Calculated properties

ordered Sc0.25In0.5Al0.25N in Amm2, no. 38 by MVS (remark: doubtful) => harmonic mean of the directional hole effective masses 1.203 m0
CuAg2C3N3SeS2 in Cm, no. 8 by DFT (PBEsol) => harmonic mean of the directional hole effective masses 0.627 m0, Voigt–Reuss–Hill shear modulus 9.06 GPa, modulus of elasticity (Hill average) 25.18 GPa, frequency of the highest optical mode at Γ in the computed cell 2191 cm⁻¹, CuAg2C3N3S3–CuAg2C3N3Se3 mixing energy (Cm endmembers as reference) -1.352 meV per atom, VRH Poisson's ratio 0.389